Calculated properties

## amorphous HfO<sub>2</sub> with 6.7×10¹⁴ OH/cm², reaction HfCl4 → HfCl3* + Cl* at a full inhibitor layer of 2,2,6,6-tetramethyl-3,5-heptanedione (enol) (bound by Hthd + OH* → C11H19O2* + H2O; 1.7 per nm²), A = 1.19 nm² per cell
r2SCAN+rVV10 results
remark: not checked against measurements; from a constrained structure, not a true saddle; one patch of a glass that a learned potential made; the top may be a constrained point on the way into the layer
transition-state energy relative to the separated reactants: 0.86 eV
increase in TS energy caused by the inhibitor, relative to the uninhibited surface, each at its best site: 3.14 eV

## InCl<sub>3</sub> on (2×1) Si<sub>0.5</sub>Ge<sub>0.5</sub>(100) with the dimer dangling bonds saturated by hydrogen, one H per dimer atom, intact molecule, surface coverage 0.82 nm^-2
r2SCAN+rVV10 results
remark: not checked against measurements; one random arrangement of the alloy; counts from the monomer, though the vapour can be largely dimers; at best metastable, as a reacted form is lower in r2SCAN+rVV10
E<sub>ad</sub> (negative values indicate attraction to the surface): -0.83 eV

## antipolar Pbca Hf<sub>0.5</sub>Zr<sub>0.5</sub>O<sub>2</sub> (100) slab in vacuum (8 cation layers), clean slab, Hf and Zr on alternating planes, indexed to a 10.0 × 5.2 × 5.1 Å bulk cell
r2SCAN+rVV10 results
remark: this method missed its lab check
expansion (+) or contraction (−) of the 1–2 cation layer spacing relative to bulk (numbering starts at the outermost layer, both faces averaged): -2.1 %
expansion (+) or contraction (−) of the 2–3 cation layer spacing relative to bulk (numbering starts at the outermost layer, both faces averaged): 0.2 %
expansion (+) or contraction (−) of the 3–4 cation layer spacing relative to bulk (numbering starts at the outermost layer, both faces averaged): -0.1 %
expansion (+) or contraction (−) of the 4–5 cation layer spacing relative to bulk (numbering starts at the outermost layer, both faces averaged): 0.0 %

## N_O defect in a-In-Zn-O (In/Zn = 1/1), O site originally coordinated by Zn (1.97 Å) and three In (2.17, 2.17 and 2.22 Å)
r²SCAN results
remark: a learned potential made the glass; not checked against measurements, and a related check on crystals missed; one site in one model; in a larger cell the conduction band may take its electrons
E(1-/1+) - E<sub>VBM</sub>: 0.42 eV

## H interstitial in an amorphous Ta<sub>2</sub>O<sub>5</sub> stack sandwiched between TiN(001) electrodes, with 5.2 more O atoms per nm², N = 8.6×10¹³ cm⁻², 2.4 Å from the electrode's outermost plane at interface 1
HSE results
remark: one site in one model
Bader electron transfer from the defect to the electrode: 0.33
Bader charge of the H atom: 0.61 e

## Al in place of one Co atom 0.1 Å below the Co/Si-terminated CoSi(100) surface
BEEF-vdW on rescaled rev-vdW-DF2 geometries results
remark: the same calculation in rev-vdW-DF2 missed its lab check on pure metals; the clean slab may be magnetic
Al-on-Co substitutional formation energy E<sub>form</sub> with chemical potentials from the elemental solids (Co ferromagnetic): 0.40 eV

## TiSi<sub>2</sub>(001) (Strukturbericht C54, clean surface), Sn atom (in C2H6NSn; bonded to N, and to Si of the surface) of reacted Sn(NMe2)4 (split into C2H6NSn (on Si and Ti), 2 × C2H6N (on Ti) and C2H6N (on Si)), 0.64 nm⁻² coverage
RPBE ΔSCF on r2SCAN+rVV10 geometries results
remark: its lab check passed, but had no case like this; the thin slab distorts; the surface is metastable, as it has a lower form; its calibration, in a metal, may not carry over; other products may be lower
Sn 3d5/2 core-electron binding energy (CEBE) from E<sub>F</sub> on a scale anchored to one measured line: 485.42 eV

## Ca-Hf co-doped wurtzite Al<sub>0.75</sub>Sc<sub>0.25</sub>N with 8.33% Ca and 8.33% Hf on the cation sites, single-domain, fully relaxed Al<sub>28</sub>Sc<sub>12</sub>Hf<sub>4</sub>Ca<sub>4</sub>N<sub>48</sub> supercell, one special quasi-random structure
GGA-PBEsol results
remark: not checked against measurements
piezoelectric tensor element e33: 2.85 C m⁻²
piezoelectric tensor element e31: -0.78 C m⁻²
piezoelectric tensor element e15: -0.27 C m⁻²
substrate-clamped piezoelectric coefficient (e<sub>31</sub>,f): -3.00 C m⁻²

## gaseous CHF2I⁻, doublet, in loosely held pieces, anion of: difluoroiodomethane
ωB97X-D3(BJ) results
net atomic charge of carbon in the Hirshfeld scheme: 0.04 e
net atomic charge of hydrogen in the Hirshfeld scheme: 0.04 e
Hirshfeld charge on each F atom: -0.11 e
net atomic charge of iodine in the Hirshfeld scheme: -0.86 e
Hirshfeld spin population ρ<sub>spin</sub>(C): 0.71
Hirshfeld spin population ρ<sub>spin</sub>(H): 0.06

## clean TiN (100) facet, reaction aniline → C6H6N* + H* (by C-H scission, with the H going to the surface's N), A = 1.16 nm² per cell
r2SCAN+rVV10 results
remark: this method missed its lab check on barriers
activation energy E<sub>a</sub> referenced to the adsorbed state: 1.51 eV
transition-state energy relative to the separated reactants: 0.16 eV

## gas-phase dissociative ionization e⁻ + AlH3(NHMe2) → AlH2(NHMe2) + H⁺ + 2 e⁻
r2SCAN-D4//ωB97X-D3(BJ) results
remark: not checked against measurements
thermodynamic threshold (T = 0 K): 17.17 eV

## 4H-SiC, point defect Cl<sub>C</sub>, 4H polytype, charge -1, on the C site with 4 Si at 1.88 to 1.90 Å, atom: Si with 3 C at 1.85 Å and 3 Si at 2.48 Å, 2.6 Å from the defect
HSE06 ΔSCF on r2SCAN geometries results
remark: such values missed their lab check; the frozen core may make Si's shifts 10 to 20% too large
Si 2p BE shift referenced to the same crystallographic site in the pristine host: -1.49 eV
Si 2p binding energy minus its site-averaged value in the defect-free lattice: -1.47 eV